Computed values

At the r2SCAN meta-GGA level, MgZnO₂:Hf (space group Pmc2₁) with Hf substituting 12.5% of Zn, [Hf_Zn] = 2.6×10²¹ cm⁻³ (ordered alloy, periodic array of neutral dopants, at the undoped r2SCAN lattice, no spin-orbit coupling) (remark: not checked against measurements; the host is distorted throughout the cell; the conduction band edge is ill-defined) shows a conduction band edge shift ΔEc on doping (lowest split level) of -0.871 eV, a spectral weight (split conduction band edge, lowest level) of 55 %, an energy shift on doping of the second-lowest component of the split conduction band minimum of 1.414 eV and an unfolding weight of the second CBM sublevel in order of increasing energy of 35 %.
According to TASK on r2SCAN+rVV10 geometries, 2H-MoS2 (P63/mmc) with Sb on 6.25% of the S sites (2.3×10²¹ cm⁻³) (bulk layered crystal, periodic array of neutral dopants, at the undoped r2SCAN+rVV10 lattice, no spin-orbit coupling) (remark: not checked against measurements; its carriers are neither clearly free nor bound) has an energy shift of the lowest minority-spin split CBM level relative to the undoped host of -0.021 eV, a share of the minority-spin CBM spectral weight carried by the lowest split level of 54 %, an energy shift on doping of the second-lowest component of the split conduction band minimum in the minority-spin channel of 0.026 eV, a 2nd-lowest Ec sublevel spectral weight (minority spin) of 18 %, a doping-induced energy shift of the 3rd-lowest sublevel of the split conduction band edge, minority spin of 0.091 eV and a w3 of the split conduction band minimum (minority spin) of 15 %.
According to TASK on r2SCAN+rVV10 geometries, 2H-phase MoSe₂ (P63/mmc) with 4.17% Os-for-Mo substitution (dopant concentration 6.7×10²⁰ cm⁻³) (bulk layered crystal, periodic array of neutral dopants, at the undoped r2SCAN+rVV10 lattice, site symmetry mm2, no spin-orbit coupling) (remark: not checked against measurements; another form is close in energy, and other methods may prefer it) has a conduction band edge shift ΔEc on doping (lowest split level) of -0.187 eV, a spectral weight (split conduction band edge, lowest level) of 16 %, an energy shift on doping of the second-lowest component of the split conduction band minimum of -0.130 eV, an unfolding weight of the second CBM sublevel in order of increasing energy of 12 %, a ΔE on doping (3rd-lowest sublevel of the split CB edge) of -0.009 eV and a share of spectral weight in the third-lowest sublevel of the split CBM of 46 %.
According to TASK on r2SCAN geometries, 4H-SiC (P63mc) with a substitutional S concentration of 1.3×10²¹/cm³ (2.78% of Si lattice sites) (periodic array of neutral dopants, site beside 4 C (hexagonal), at the undoped r2SCAN lattice, site symmetry m, no spin-orbit coupling) (remark: not checked against measurements; another form is close in energy, and other methods may prefer it; the conduction band edge is ill-defined) has a conduction band edge shift ΔEc on doping (lowest split level) of -1.568 eV, a spectral weight (split conduction band edge, lowest level) of 10 %, an energy shift on doping of the second-lowest component of the split conduction band minimum of -0.038 eV, an unfolding weight of the second CBM sublevel in order of increasing energy of 29 %, a ΔE on doping (3rd-lowest sublevel of the split CB edge) of 0.034 eV and a share of spectral weight in the third-lowest sublevel of the split CBM of 38 %.